Simulation summary

DFT (r2SCAN) predicts that CuTiF6 (space group C2/c) has a volume of 12 Å3/atom.